Computed values

formula	space group	case	method	result
TaV$_2$O$_6$ (tantalum vanadium oxide)	P1	-	r2SCAN+U	calculated band-gap energy 1.15 eV
Eu$_2$O$_2$(CN$_2$)	P$\bar{3}$m1	Eu-151 Mossbauer data	r²SCAN	Eu isomer shift δ (vs. EuF$_3$) 1.7 mm/s
intermetallic Ca$_4$Ag$_5$Sn$_3$	Cm	-	r²SCAN	intraband plasma frequency 2.54 eV; √⟨v_F²⟩ 4.30 ×10⁵ m/s; ρλ 39.8 ×10⁻¹⁶ Ω m²; min. plasma freq. 1.54 eV; largest principal plasma frequency 3.36 eV; ρλ product along the best axis 23.6 ×10⁻¹⁶ Ω m²
CePu$_2$O$_4$ (cerium plutonium oxide)	Fd$\bar{3}$m	-	r2SCAN+U	calculated band-gap energy 0.00 eV
intermetallic Ti$_2$Ni$_2$Pd	P4/mbm	-	r²SCAN	nearest-neighbour Ti–Ni distance 2.43 Å; nearest-neighbour Ni–Pd distance 2.68 Å
Ba$_3$LaInS$_6$ (barium lanthanum indium sulfide)	R$\bar{3}$c	-	r2SCAN+rVV10	number of 5p electrons per barium atom in filled states 6.0; DOS-weighted average of E − E$_{VBM}$ over occupied Ba 5p states -11.73 eV; number of 5d electrons per lanthanum atom in filled states 1.8; number of 4f electrons per lanthanum atom in filled states 0.2; DOS-weighted average of E − E$_{VBM}$ over occupied La 4f states -0.88 eV; number of 5s electrons per indium atom in filled states 0.9
YTiP (yttrium titanium phosphide)	P4/nmm	-	r²SCAN	EFG V$_{zz}$ (Y) -2.82 ×10²¹ V/m²; asymmetry parameter of the electric field gradient at Y 0.00; EFG V$_{zz}$ (Ti) 1.34 ×10²¹ V/m²; asymmetry parameter of the electric field gradient at Ti 0.00; abs(C$_Q$) for Ti 8.03 MHz; highest zero-field quadrupole resonance frequency of the Ti nuclei 1.72 MHz
La2PdAu	P21/m	-	r²SCAN	real dielectric function ε$_1$(633 nm) -3.9; imaginary part of the dielectric function at 633 nm 12
RbNa$_2$SbO$_4$	I$\bar{4}$2m	-	r2SCAN + SOC	SOC-corrected r2SCAN band gap 3.35 eV
intermetallic HfTi$_4$Al	Cmmm	-	r²SCAN	net magnetic moment μ 0.00 μ_B/atom
intermetallic ScPdGa$_5$	P4/mmm	-	r²SCAN	optical reflectivity R at 450 nm 63 %; optical reflectivity R at 550 nm 62 %; optical reflectivity R at 633 nm 62 %; optical reflectivity R at 650 nm 62 %
PbCdMnF$_6$ (lead cadmium manganese fluoride)	P$\bar{3}$1c	-	r2SCAN+U	volume 16.1 Å³ per atom
NaLiCa2F6	R3	-	HSE	calculated band-gap energy 9.19 eV
α-Tl$_4$CrI$_6$	-	-	r2SCAN+U+rVV10	calculated band-gap energy 0.77 eV
Sr$_2$SnVO$_6$ (strontium tin vanadium oxide)	P2$_1$/c	-	r2SCAN+U	electron effective mass along the b axis 2.4 m0; m$_e$* along a 2.9 m0; effective electron mass along c* 15 m0
intermetallic PdPt$_6$Zn	P4/mmm	-	r²SCAN	ρλ figure of merit along the worst transport axis 7.73 ×10⁻¹⁶ Ω m²
Sr$_2$TiSnO$_6$ (strontium titanium tin oxide)	Fm$\bar{3}$m	-	r²SCAN	ΔH$_f$ -2.95 eV/atom
Fr$_2$RbMnO$_4$ (francium rubidium manganese oxide)	Imm2	-	r2SCAN+U	mean local plus induced spin moment per Mn atom 2 Bohr magnetons
intermetallic ScMgZr$_4$	P2$_1$/m	-	r²SCAN	density of states at the Fermi level 1.33 per eV per atom
Ba$_2$TiSe$_4$ (barium titanium selenide)	I4/mmm	-	r2SCAN+rVV10	nearest-neighbour Ti–Se distance 2.48 Å; nearest-neighbour Ba–Se distance 3.21 Å
V4AuGeC2	P-6m2	-	r²SCAN	absorption cross section per unit volume of a small sphere in water from 400 to 700 nm 16 μm²/μm³; absorption cross section per unit volume of a small sphere in water from 700 to 1350 nm 4.1 μm²/μm³
Y2Ni4ZnP3	P-4m2	-	r²SCAN	optical reflectivity R at 450 nm 43 %; optical reflectivity R at 550 nm 41 %; optical reflectivity R at 633 nm 46 %; optical reflectivity R at 650 nm 47 %
intermetallic Ba$_2$NiRhSn$_4$	Amm2	-	r²SCAN	ρλ figure of merit along the worst transport axis 31.6 ×10⁻¹⁶ Ω m²
Ru4H3BC12O12	Cm	-	r2SCAN+rVV10	m$_e$* (11° from a*) 5.8 m0; electron effective mass along the b axis 15 m0; electron effective mass m$_e$* at 11° from c 34 m0
intermetallic La$_2$Pt$_5$Cu$_5$	Pmmm	-	r²SCAN	ρλ figure of merit along the worst transport axis 21.0 ×10⁻¹⁶ Ω m²
Y2AlGe6	C2/m	-	r²SCAN	shortest Ge–Ge distance 2.48 Å; nearest-neighbour Al–Ge distance 2.49 Å; nearest-neighbour Y–Ge distance 3.06 Å
TiMo$_5$Ge$_2$ (titanium molybdenum germanide)	P$\bar{4}$m2	-	r²SCAN	ΔH$_f$ -0.29 eV/atom
Ra$_2$YbTaO$_6$ (radium ytterbium tantalum oxide)	Fm$\bar{3}$m	-	r²SCAN	EFG V$_{zz}$ (O) 0.60 ×10²¹ V/m²; asymmetry parameter of the electric field gradient at O 0.19; abs(C$_Q$) for O 0.371 MHz; highest zero-field quadrupole resonance frequency of the O nuclei 0.111 MHz
RbK2Na2As4	C2/m, #12	-	r2SCAN+rVV10	volume 29.8 Å³ per atom
intermetallic SrLaPd	Cmcm	-	r2SCAN+rVV10	CIELAB lightness 76; a* 2; CIE b* 8; C*$_{ab}$ 8
intermetallic CoIr$_2$	P$\bar{3}$m1	-	r²SCAN	average interband ε₂ between 800 and 2500 nm 88
intermetallic Pd$_4$Pt$_5$Zn$_2$	C2/m	-	r²SCAN	calculated band gap including spin-orbit coupling 0.00 eV